DFT results

bare Mo(110) surface relative to amorphous SiO2 with 4.1 OH nm⁻², initial uptake of bis(ethylbenzene)molybdenum after the inhibitor aniline (100 Pa; a layer with a one-molecule gap in each cell wherever it stays), P_prec = 10 Pa / transition-state theory on r2SCAN+rVV10 (no better than guessing on published processes) (remark: this method missed its lab check on sticking probabilities; first steps on ideal surfaces, not a film's selectivity; one patch of a glass that a learned potential made; the limits are for a further step that takes 1 s or no time; the slab has a lower form; this approach missed its lab check on selectivity; uptake on Mo(110) may be too high; uptake on SiO2 is rough) / lower limit of log10 of the uptake-rate ratio Mo(110)/SiO2 at 150 °C: 5.9 / lower limit of log10 of the uptake-rate ratio Mo(110)/SiO2 at 250 °C: 5.9 / lower limit of log10 of the uptake-rate ratio Mo(110)/SiO2 at 350 °C: 5.9 / upper bound for the uptake rate on Mo(110) relative to that on SiO2, as log10, at 150 °C: 7.4 / upper bound for the uptake rate on Mo(110) relative to that on SiO2, as log10, at 250 °C: 9.7 / upper bound for the uptake rate on Mo(110) relative to that on SiO2, as log10, at 350 °C: 11.3